Computed values

Within HSE06 on r²SCAN geometries, a Zn atom (bonded to 4 O at 1.91 to 2.01 Å) (the lower in coupling of 2 such) in a-InGaZnO₄ (cooling rate 3 K/ps) (defect-free, quenched sample 8) (remark: such values missed their lab check; a learned potential made the glass) is found to have a quadrupole coupling C_Q of ⁶⁷Zn of -18.9 MHz.